Computed values

1. zircon-type LuVO4, substitutional antimony impurity at the lutetium site, 1 in 6: HSE06 theoretical largest spacing between adjacent energy levels near the Fermi level 3.394 eV, theoretical HOMO-LUMO energy gap ΔE_HL 3.394 eV [observed: undoped LuVO4 (I41/amd): band gap = 3.8 eV (single crystal)]
2. In3Ga4AsSb6 (P1, triclinic), neutral arsenic antisite on the gallium site (site 1 of 4), 28-atom cell: HISS+SOC theoretical largest spacing between adjacent energy levels near the Fermi level 0.396 eV, theoretical HOMO-LUMO energy gap ΔE_HL 0.396 eV
3. Sr2CaAu2 (P4/mbm), Sc substituting for Ca, 1 in 6: r2SCAN substitution energy 0.6 eV
4. ZrSe2I2, substitutional hafnium impurity at the zirconium site in a sheet, 25% Hf: TASK conduction band minimum below the vacuum level 4.0 eV
5. Cu2HgSnTe4 (I-42m, tetragonal), substitutional cobalt impurity at the tin site, 1 in 4: PBEsol (remark: doubtful: the moment doesn't fit the electron count, so bands are partly filled on this k-mesh) total magnetization of the cell 1.754 μ_B, largest on-site spin moment 1.345 μ_B
6. Hf2TiInC (P2/m, monoclinic), substitutional sodium impurity at the hafnium site, 1 in 12: r2SCAN+SOC density of states within about 0.4 eV of the Fermi energy 0.585 states/eV per atom
7. Ag2BC11F10 (Cm, monoclinic), far pair: MACE-MPA-0+D3(BJ) (machine-learned potential) pair interaction energy (negative = attractive) 0.060 eV
8. CaPtSn (P-62m, hexagonal): r2SCAN+SOC (remark: doubtful: it includes the strain energy of another functional's geometry) formation enthalpy -0.9 eV atom⁻¹
9. Cu3AsS4 (P-43m, cubic), substitutional boron impurity at the copper site, 1 in 12: PET-OMat-S (machine-learned potential) substitution energy 0.0 eV
10. PtNi3Ge2 (P4mm, tetragonal), substitutional gallium impurity at the germanium site (next to 5 Ni and 4 Pt), 25% Ga: r2SCAN density of states within about 0.4 eV of the Fermi energy 0.329 states/eV per atom
11. Co2AlSi (Fm-3m, cubic), neutral cobalt antisite on the aluminum site, 32-atom cell: HSE06 density of states within about 0.4 eV of the Fermi energy 0.229 states/eV per atom, electron spin polarization in an energy window around E_F 27.93 %, total magnetization of the cell 13.14 μ_B, largest on-site spin moment 1.839 μ_B
12. Mn3Ni (I4/mmm, tetragonal), (100) facet, 3.5 Å film: PBEsol+SOC (remark: doubtful) density of states within about 0.2 eV of the Fermi energy 0.814 states/eV per atom
13. HgZn4Se2Te3 (R3m): HISS theoretical minimum direct energy gap 0.920 eV
14. A15 Nb3Pt (Pm-3n, cubic), substitutional tungsten impurity at the niobium site, 1 in 24: AM05 (remark: doubtful: it includes the strain energy of another functional's geometry) substitution energy 0.6 eV
15. K17CaSe18 (Cm, monoclinic): r2SCAN cell parameter a 14.84 Å, length of lattice vector b 15.39 Å, lattice parameter c 10.67 Å
16. SrCuF4 (I4/mcm, tetragonal), neutral strontium vacancy, 24-atom cell: HSE06 theoretical HOMO-LUMO energy gap ΔE_HL 0.718 eV, total magnetization of the cell 2 μ_B, largest on-site spin moment 0.812 μ_B
17. Sc3Hf5N8 (R-3m, rhombohedral), neutral scandium antisite on the hafnium site (site 2 of 3), 32-atom cell: HSE12s density of states within about 0.4 eV of the Fermi energy 0.203 states/eV per atom
18. GaSF, substitutional tin impurity at the gallium site in a sheet, 1 in 12: PBEsol substitution energy 1.8 eV
19. IrPtSi (F-43m), (110) surface, 8.0 Å film: HISS+SOC density of states within about 0.2 eV of the Fermi energy 0.361 states/eV per atom
20. Rb4Hg2O (C2/m, monoclinic), (010) facet, 8.5 Å film: r2SCAN nearest-neighbor distance averaged over all atoms 2.675 Å, vertical distance between the film's topmost and bottommost nuclei 7.111 Å, minimum nearest-neighbour distance 2.513 Å
21. CaIrO3 (Pnma), (001) surface, 5.3 Å film: r2SCAN density of states within about 0.2 eV of the Fermi energy 0.555 states/eV per atom
22. Hf5Rh4Cu (P4/mmm, tetragonal), (110) facet, 9.2 Å film: vdW-DF3-opt2 density of states within about 0.2 eV of the Fermi energy 0.723 states/eV per atom
23. Ti6VSb2 (P-62m, hexagonal): r2SCAN cell parameter a 7.281 Å, lattice parameter c 3.513 Å
24. OsRuRh8 (P2/m, monoclinic): optB88-vdW density of states within about 0.4 eV of the Fermi energy 1.219 states/eV per atom
25. TiNiCu4Al2 (Pmmm, orthorhombic), neutral nickel antisite on the aluminum site (next to 2 Al, 8 Cu and 2 Ti), 32-atom cell: optB86b-vdW density of states within about 0.4 eV of the Fermi energy 0.636 states/eV per atom
26. Sn2Pt2S7Te (Cm, monoclinic), neutral tellurium antisite on the tin site (next to 5 S and 1 Te), 24-atom cell, from the pure elements: PET-OMat-S+D3(BJ) (machine-learned potential) defect formation enthalpy ΔH_f 1.6 eV
27. Ca2PdPtO6 (P312, trigonal): RPA@r2SCAN mixing energy relative to CaPdO3 and CaPtO3 in the P6322 structure -1.236 meV atom⁻¹
28. BeHg2Te3 (P3m1, trigonal), substitutional bismuth impurity at the tellurium site (site 4 of 6), 1 in 24: r2SCAN cell parameter a 4.412 Å, lattice parameter c 22.16 Å, d_avg (doped site to nearest atom) 2.490 Å, relative change in mean atomic volume 0.046 %
29. NaAg3ZrSeS3 (R3m, rhombohedral): HSE06 Debye temperature (elastic) 197.5 K
30. Pd3CuSe6 (R3, rhombohedral), substitutional chlorine impurity at the selenium site (site 1 of 2), 1 in 24: PET-OMat-S (machine-learned potential) substitution energy -0.5 eV
31. Eu2Zn4SiGe3 (Amm2): PBEsol total magnetic moment per atom 1.4 μB per atom
32. Y3RhAl3Sn2 (P-62m, hexagonal): PBEsol volume per atom 21 A^3/atom